[r2SCAN + transition-state theory] vacant O site in amorphous InGaZnO4, 168-atom sample no. 8 (remark: a learned potential made the glass; not checked against measurements; corrected for the glass's own relaxation; a lower path may be missing): log₁₀(D / cm² s⁻¹) at 100 °C for EF = E_CBM, including trapping at q = 0 = -18.8, log₁₀(D / cm² s⁻¹) at 200 °C for EF = E_CBM, including trapping at q = 0 = -15.1, log₁₀(D / cm² s⁻¹) at 300 °C for EF = E_CBM, including trapping at q = 0 = -12.8, log₁₀(D / cm² s⁻¹) at 400 °C for EF = E_CBM, including trapping at q = 0 = -11.2